Calculated properties

## CO6Si2 (C222, No. 21)
PBE results
density: 2.562 g cm⁻³
nearest-neighbor distance averaged over all atoms: 1.489 Å
lattice constant a: 4.927 Å
unit cell dimension b: 8.174 Å
lattice parameter c: 5.284 Å
mean distance between the carbon site and the 4 closest atoms: 1.385 Å

## Co8PdRu (P2/m, No. 10), -3% biaxial strain parallel to (010), zero out-of-plane strain
rev-vdW-DF2 results
N(E) within ~0.2 eV of EF: 1.340 states/eV per atom
spin polarization near the Fermi level: -25.08 %
max. atomic spin moment ms: 1.559 μB

## α-ytterbium dihydride, uniaxially strained by -1% along [100]
PBEsol results
remark: without LO-TO splitting
ω_max(Γ): 1235 cm^-1

## W3PtS5Se3 (P3m1)
LDA results
N(E) within ~0.4 eV of EF: 0.232 states/eV per atom

## ordered Zr0.25Ti0.75Si (Pm, No. 6)
r2SCAN+rVV10 results
remark: doubtful: it includes the strain energy of another functional's geometry
heat of formation: -0.8 eV atom⁻¹

## CdPbSe2 (P3m1, No. 156)
r2SCAN+SOC results
remark: doubtful: it includes the strain energy of another functional's geometry
heat of formation: -0.5 eV atom⁻¹

## FeNi2O6Sb (R3, No. 146)
PET-OMat-S (machine-learned potential) results
cell volume per atom: 11 A^3/atom

## Al2AsCTl (P4mm, No. 99), (001) in-plane biaxial strain of +1%
PET-OMat-S (machine-learned potential) results
cell volume per atom: 21 A^3/atom

## YScO3 (P3m1)
HSE06 results
calculated minimum direct band gap: 5.776 eV

## AuInSb2 (R3m, No. 160)
PET-OMat-S (machine-learned potential) results
compression modulus: 43 GPa

## C5Ti8 (R-3m, No. 166), (0001) in-plane biaxial strain of +1.5%
r²SCAN results
cell volume per atom: 13 A^3/atom

## Cd4Ni3Sn3 (Im-3m, No. 229)
PBE results
magnetic moment: 0.0 μB per atom

## N3NbTa2 (P-62m, No. 189)
PET-MAD-S 1.6 (machine-learned potential) results
cell volume per atom: 11 A^3/atom

## AlN2W (P3m1, No. 156), (0001) in-plane biaxial strain of +2.4%
r²SCAN results
lattice constant a: 3.050 Å
lattice parameter c: 5.699 Å
density: 8.640 g cm⁻³
nearest-neighbor distance averaged over all atoms: 1.910 Å
shortest Al–neighbor distance in the first coordination shell: 1.861 Å
maximum distance from Al to its first-shell neighbors: 1.880 Å

## AsCd2MgP (P3m1, No. 156), uniaxially strained by +1.2% along [11-20]
MACE-MPA-0 (machine-learned potential) results
cell volume per atom: 22 A^3/atom

## CuInO8W2 (P2, No. 3)
PBE results
remark: doubtful
hole conductivity effective mass (directional harmonic mean): 2.843 m_0

## Ag2Br3 (R-3c, No. 167)
r²SCAN results
N(E) within ~0.2 eV of EF: 1.103 states/eV per atom

## Heusler Ga2IrLi
LDA results
N(E) within ~0.2 eV of EF: 0.402 states/eV per atom
mean carrier speed at the Fermi energy: 7.960 10⁵ m/s

## La3N3O4Si2 (Immm, No. 71), (001) in-plane biaxial strain of +0.75%
MACE-MPA-0 (machine-learned potential) results
cell volume per atom: 12 A^3/atom

## R-niobium(V) oxide, (001) in-plane biaxial strain of +1%
PBE results
remark: doubtful: the pseudopotential, basis or grid may have caused an error
lattice constant a: 13.03 Å
unit cell dimension b: 3.873 Å
lattice parameter c: 4.010 Å
density: 4.362 g cm⁻³
nearest-neighbor distance averaged over all atoms: 1.857 Å
shortest Nb–neighbor distance in the first coordination shell: 1.763 Å
experimental value: unstrained Nb2O5 (phase not stated): density = 4.47 g/cm³ (theoretical (fully dense))

## GeLaPb (P-6m2, No. 187)
PET-OMat-S (machine-learned potential) results
lowest zone-centre optic mode frequency (negative when imaginary): 12.49 cm^-1

## O6Sn5Zn (Pm, No. 6), at 2.5 GPa
PBE+D3(BJ) results
cell volume per atom: 15 A^3/atom

## ZrCo6Ge6 (P6/mmm), -1.5% biaxial strain in the (0001) plane
LDA results
N(E) within ~0.4 eV of EF: 0.719 states/eV per atom
energy relative to the unstrained structure: 7.075 meV/atom
average in-plane normal stress (+ tensile, − compressive): -6.203 GPa

## AgBi (P4/mmm, No. 123)
vdW-DF2 results
ρλ figure of merit for basal-plane transport: 10.53 10⁻¹⁶ Ω m²
ρ0 × λ (∥ c): 14.50 10⁻¹⁶ Ω m²